Calculated properties

- Sn2SeTe, sheet: HSE06 ionization energy 4.47 eV
- PbFI, sheet: HSE06 ionization energy 7.21 eV